Calculated properties

With r2SCAN meta-GGA, we obtain for AgAlSeS (space group Cc, no. 9) (remark: signs depend on the cell's orientation) a piezoelectric coefficient e31 of -0.08 C/m², a piezoelectric coefficient e32 of 0.12 C/m², a piezoelectric coefficient e33 of 0.02 C/m² and a piezoelectric coefficient e35 of 0.05 C/m².

Calculations on vanadium sulfide (V9S8) (space group P1, no. 1) with r²SCAN+U and HSE06 (remark: signs depend on the cell's orientation) yield a piezoelectric coefficient e11 of 0.43 C/m², a piezoelectric coefficient e12 of -0.01 C/m², a piezoelectric coefficient e13 of -0.04 C/m², a piezoelectric coefficient e14 of 0.24 C/m², a piezoelectric coefficient e15 of -0.59 C/m² and a piezoelectric coefficient e16 of -0.17 C/m².

With r²SCAN+rVV10 and r²SCAN, we obtain for barium yttrium indium sulfide (Ba2YInS5) (space group Cmc21, no. 36) (remark: signs depend on the cell's orientation) a piezoelectric coefficient e15 of 0.04 C/m², a piezoelectric coefficient e24 of 0.19 C/m², a piezoelectric coefficient e31 of 0.00 C/m², a piezoelectric coefficient e32 of 0.29 C/m² and a piezoelectric coefficient e33 of 0.10 C/m².

With r2SCAN meta-GGA, we obtain for Hf3GeO8 (space group P-43m, no. 215) (remark: signs depend on the cell's orientation) a piezoelectric coefficient e14 of -0.82 C/m².

Calculations on magnesium zinc selenide (Mg3ZnSe4) (space group P-43m, no. 215) with r²SCAN+rVV10 and r²SCAN (remark: signs depend on the cell's orientation) yield a piezoelectric coefficient e14 of 0.21 C/m².

Calculations on Mg2HgSe3 (space group Cc) with r²SCAN+rVV10 and r²SCAN (remark: signs depend on the cell's orientation) yield a piezoelectric coefficient e11 of 0.23 C/m², a piezoelectric coefficient e12 of -0.22 C/m², a piezoelectric coefficient e13 of 0.00 C/m², a piezoelectric coefficient e15 of 0.16 C/m², a piezoelectric coefficient e24 of 0.17 C/m² and a piezoelectric coefficient e26 of -0.21 C/m².

With r2SCAN meta-GGA, we obtain for α-SrAl2O4 (remark: signs depend on the cell's orientation) a piezoelectric coefficient e34 of -0.09 C/m² and a piezoelectric coefficient e36 of 0.13 C/m².

With r²SCAN+rVV10 and r²SCAN, we obtain for KPrGeSe4 (space group P21) (remark: signs depend on the cell's orientation) a piezoelectric coefficient e14 of -0.01 C/m², a piezoelectric coefficient e16 of 0.03 C/m², a piezoelectric coefficient e21 of -0.12 C/m², a piezoelectric coefficient e22 of -0.43 C/m², a piezoelectric coefficient e23 of 0.08 C/m² and a piezoelectric coefficient e25 of 0.00 C/m².

Calculations on PtSiS (space group Pca21, no. 29) with r2SCAN meta-GGA (remark: signs depend on the cell's orientation) yield a piezoelectric coefficient e15 of 0.23 C/m², a piezoelectric coefficient e24 of 0.09 C/m², a piezoelectric coefficient e31 of 0.33 C/m², a piezoelectric coefficient e32 of -0.14 C/m² and a piezoelectric coefficient e33 of 0.01 C/m².

With r²SCAN+rVV10 and r²SCAN, we obtain for KSbP2Se6 (space group P21, no. 4) (remark: signs depend on the cell's orientation) a piezoelectric coefficient e34 of -0.05 C/m² and a piezoelectric coefficient e36 of -0.08 C/m².

Calculations on NaGaSiO4 (space group P63, no. 173) with r2SCAN meta-GGA (remark: signs depend on the cell's orientation) yield a piezoelectric coefficient e14 of -0.05 C/m², a piezoelectric coefficient e15 of -0.19 C/m², a piezoelectric coefficient e31 of -0.18 C/m² and a piezoelectric coefficient e33 of 0.01 C/m².

Calculations on ZnAl2Te2Se2 (space group P1, no. 1) with r²SCAN+rVV10 and r²SCAN (remark: signs depend on the cell's orientation) yield a piezoelectric coefficient e31 of 0.00 C/m², a piezoelectric coefficient e32 of 0.01 C/m², a piezoelectric coefficient e33 of 0.00 C/m², a piezoelectric coefficient e34 of -0.01 C/m², a piezoelectric coefficient e35 of -0.03 C/m² and a piezoelectric coefficient e36 of 0.09 C/m².

With r²SCAN+rVV10 and r²SCAN, we obtain for C4H2N5O6Rb (space group Pc, no. 7) (remark: signs depend on the cell's orientation) a piezoelectric coefficient e31 of 0.03 C/m², a piezoelectric coefficient e32 of 0.12 C/m², a piezoelectric coefficient e33 of 0.05 C/m² and a piezoelectric coefficient e35 of -0.03 C/m².

With r2SCAN meta-GGA, we obtain for copper phosphide (Cu3P11) (space group Cm, no. 8) (remark: signs depend on the cell's orientation) a piezoelectric coefficient e31 of -0.07 C/m², a piezoelectric coefficient e32 of 0.02 C/m², a piezoelectric coefficient e33 of 0.26 C/m² and a piezoelectric coefficient e35 of -0.01 C/m².

Calculations on kesterite Ag2ZnGeS4 (space group I-4, no. 82) with r2SCAN meta-GGA (remark: signs depend on the cell's orientation) yield a piezoelectric coefficient e14 of 0.36 C/m², a piezoelectric coefficient e15 of -0.03 C/m², a piezoelectric coefficient e31 of -0.03 C/m² and a piezoelectric coefficient e36 of 0.15 C/m².

With r2SCAN meta-GGA, we obtain for bismuth titanium oxide (Bi12TiO20) (space group I23, no. 197) (remark: signs depend on the cell's orientation) a piezoelectric coefficient e14 of 1.25 C/m².

With r2SCAN meta-GGA, we obtain for KMgBO3 (space group P213, no. 198) (remark: signs depend on the cell's orientation) a piezoelectric coefficient e14 of 0.09 C/m².

Calculations on Sb2Te2Se (space group R3m, no. 160) with r²SCAN+rVV10 and r²SCAN (remark: signs depend on the cell's orientation) yield a piezoelectric coefficient e15 of -0.43 C/m², a piezoelectric coefficient e22 of 1.83 C/m², a piezoelectric coefficient e31 of -0.20 C/m² and a piezoelectric coefficient e33 of -0.74 C/m².

With r2SCAN meta-GGA, we obtain for gallium aluminum nitride (GaAl3N4) (space group Pm, no. 6) (remark: signs depend on the cell's orientation) a piezoelectric coefficient e11 of 1.24 C/m², a piezoelectric coefficient e12 of -0.55 C/m², a piezoelectric coefficient e13 of -0.53 C/m², a piezoelectric coefficient e15 of 0.00 C/m², a piezoelectric coefficient e24 of -0.01 C/m² and a piezoelectric coefficient e26 of -0.32 C/m².

Calculations on K2SrCdSb2 (space group Pmc21) with r²SCAN+rVV10 and r²SCAN (remark: signs depend on the cell's orientation) yield a piezoelectric coefficient e15 of 0.22 C/m², a piezoelectric coefficient e24 of 0.34 C/m², a piezoelectric coefficient e31 of 0.31 C/m², a piezoelectric coefficient e32 of 0.28 C/m² and a piezoelectric coefficient e33 of -0.50 C/m².

Calculations on LaMgON (space group Pca21, no. 29) with r2SCAN meta-GGA (remark: signs depend on the cell's orientation) yield a piezoelectric coefficient e15 of -0.33 C/m², a piezoelectric coefficient e24 of -0.43 C/m², a piezoelectric coefficient e31 of -0.82 C/m², a piezoelectric coefficient e32 of -0.85 C/m² and a piezoelectric coefficient e33 of 2.18 C/m².

Calculations on Mg2ScPN4 (space group Pmn21, no. 31) with r2SCAN meta-GGA (remark: signs depend on the cell's orientation) yield a piezoelectric coefficient e15 of -0.28 C/m², a piezoelectric coefficient e24 of -0.37 C/m², a piezoelectric coefficient e31 of -0.84 C/m², a piezoelectric coefficient e32 of -0.66 C/m² and a piezoelectric coefficient e33 of 2.02 C/m².

With r2SCAN meta-GGA, we obtain for CaSi7N10 (space group Pc, no. 7) (remark: signs depend on the cell's orientation) a piezoelectric coefficient e11 of -0.10 C/m², a piezoelectric coefficient e12 of 0.24 C/m², a piezoelectric coefficient e13 of 0.25 C/m², a piezoelectric coefficient e15 of 0.31 C/m², a piezoelectric coefficient e24 of -0.10 C/m² and a piezoelectric coefficient e26 of 0.15 C/m².

With r²SCAN+rVV10 and r²SCAN, we obtain for InAl3Sb4 (space group P-43m) (remark: signs depend on the cell's orientation) a piezoelectric coefficient e14 of -0.08 C/m².

With r2SCAN meta-GGA, we obtain for yttrium indium tungsten oxide (YInWO6) (space group P42nm, no. 102) (remark: signs depend on the cell's orientation) a piezoelectric coefficient e15 of 0.32 C/m², a piezoelectric coefficient e31 of 0.50 C/m² and a piezoelectric coefficient e33 of 0.01 C/m².

Calculations on Ga2S3 (space group Imm2) with r2SCAN meta-GGA (remark: signs depend on the cell's orientation) yield a piezoelectric coefficient e15 of 0.28 C/m², a piezoelectric coefficient e24 of 0.27 C/m², a piezoelectric coefficient e31 of 0.09 C/m², a piezoelectric coefficient e32 of 0.03 C/m² and a piezoelectric coefficient e33 of -0.06 C/m².

With r2SCAN meta-GGA, we obtain for MgCdSi2P4 (space group I-4) (remark: signs depend on the cell's orientation) a piezoelectric coefficient e14 of 0.16 C/m², a piezoelectric coefficient e15 of 0.03 C/m², a piezoelectric coefficient e31 of 0.06 C/m² and a piezoelectric coefficient e36 of 0.13 C/m².

With r2SCAN meta-GGA, we obtain for potassium zinc beryllium fluoride (KZnBe3F9) (space group P-6c2, no. 188) (remark: signs depend on the cell's orientation) a piezoelectric coefficient e22 of 0.06 C/m².

With r2SCAN meta-GGA, we obtain for Ba2Zn2O2TeSe (space group P3m1) (remark: signs depend on the cell's orientation) a piezoelectric coefficient e15 of -0.26 C/m², a piezoelectric coefficient e22 of 0.13 C/m², a piezoelectric coefficient e31 of -0.10 C/m² and a piezoelectric coefficient e33 of -0.12 C/m².

With r2SCAN meta-GGA, we obtain for SrHfSi3O9 (space group P-6c2, no. 188) (remark: signs depend on the cell's orientation) a piezoelectric coefficient e22 of 0.09 C/m².

With r²SCAN+rVV10 and r²SCAN, we obtain for MoTe2 (space group P-6m2) (remark: signs depend on the cell's orientation) a piezoelectric coefficient e22 of 0.30 C/m².

Calculations on BaMnSnF6 (space group P3) with r²SCAN+U and HSE06 (remark: signs depend on the cell's orientation) yield a piezoelectric coefficient e11 of 0.96 C/m², a piezoelectric coefficient e14 of 0.07 C/m², a piezoelectric coefficient e15 of -0.19 C/m², a piezoelectric coefficient e22 of 0.11 C/m², a piezoelectric coefficient e31 of -0.35 C/m² and a piezoelectric coefficient e33 of -0.60 C/m².